Computed values

Calculations on an O atom (in C2H5Cl2HfO2; bonded to C and Hf; accepting an H bond from O) of the adsorbed product of the step O-HfCl3* + glycol → O-HfCl2(OCH2CH2OH)* + HCl (earlier: HfCl4 binds at O-H and loses Cl as HCl) on hydroxylated α-cristobalite SiO2(101) (single silanols, 4.9 OH/nm²) (at a coverage of 0.61/nm²) with r2SCAN on r2SCAN+rVV10 geometries (remark: the product may have lower forms) yield a Bader charge of O (ground state) of -1.19 e, a Bader charge of O (with the core hole, counting its charge) of -0.70 e and an adsorbate's gain of Bader electrons with the core hole (which overstates the charge transfer) of 0.15.